Simulation summary

Cs2US4 (I4/mmm) by MS-B86bl -> theoretical widest gap near the Fermi level 0.740 eV, theoretical gap between filled and empty levels 0.740 eV
Ga2InP3 (#12) by HSE06 hybrid DFT -> lattice constant a 13.34 Å, lattice constant b 3.940 Å, lattice constant c 11.28 Å, density 4.326 g/cm³, mean distance to the nearest neighbour 2.319 Å, β of the conventional cell 116.0 °
(110) AgNiCo2 surface (#99), t_film = 5.5 Å by AM05 -> net moment 1.04 μB/atom
trigonal barium disilicide, Au_i^{0}, 27-atom cell, Ba-rich growth conditions by DFT (PBEsol) -> defect formation energy 1.09 eV
Ga5Fe (#140), Si_Ga (2-fold site), 1/20 substitution by DFT (PBEsol) (remark: doubtful) -> net spin moment of the cell 1.045 μB
(100) In4GeS3 surface (#139), t_film = 13.9 Å by HISS (remark: doubtful: it includes the strain energy of another functional's geometry) -> surface energy 0.33 J/m2
W4STe7 (#156), Sb_Te (site 1 of 7), 1/28 substitution by vdW-DF2 (remark: doubtful: it includes the strain energy of another functional's geometry) -> substitution energy 1.13 eV
(001) RuU2C2 surface (#139), t_film = 6.2 Å by DFT (PBEsol) (remark: doubtful) -> net moment 0.37 μB/atom
TlKCl2 (#160), Ba_K, 1/7 substitution by LC-ωPBE -> theoretical gap between filled and empty levels 5.349 eV, net spin moment of the cell 1 μB, largest spin moment on one atom 0.123 μB
AlY3O (#221), La_Y, 1/24 substitution by optB88-vdW -> density of states within about 0.4 eV of the Fermi level 0.566 states/eV per atom
AgNiCa2C (#123), V_Ca^{0}, supercell of 30 atoms by DFT (PBEsol) -> density of states within about 0.4 eV of the Fermi level 0.386 states/eV per atom
W2Nb2S5Te3 (#156) by HSE06+D3(BJ) -> density of states within about 0.4 eV of the Fermi level 0.375 states/eV per atom